Simulation summary

| Formula | Symmetry | Functional | net magnetization [μ_B/atom] |
|---|---|---|---|
| Sr2InAlO5 | P21/m | r2SCAN | 0.00 |
| NaAlV3O8 | R-3m, #166 | r²SCAN+U | 0.00 |
| TaSbAs | C2/m, #12 | r2SCAN | 0.00 |
| NiAs-type MgSe | P6_3/mmc, #194 | r²SCAN+rVV10 | 0.00 |